AlN (space group P63mc), ordered alloy with Mg on 1 of 8 Al sites, wurtzite structure, neutral Al7MgN8 cell of symmetry P3m1, in tension along [0001], other stresses relaxed; DFT (r2SCAN); transverse strain along [2-1-10] at 14.2% tensile strain: -1.7 %; transverse strain along [2-1-10] at 14.7% tensile strain: -1.7 %; transverse strain along [2-1-10] at 15% tensile strain: -1.7 %; transverse strain along [2-1-10] at 15.3% tensile strain: -1.7 %
Si (space group Fd-3m, #227), ordered C-for-Si substitution (1 per 16 Si sites), F-43m Si15C cell, zero net charge, [111] tensile loading, transverse and shear stresses relaxed; DFT (r2SCAN) (remark: the structure may change to another form before the highest stress); transverse strain along [1-10] at 20% tensile strain: -1.8 %; transverse strain along [1-10] at 22.5% tensile strain: -1.9 %; transverse strain along [1-10] at 25% tensile strain: -2.0 %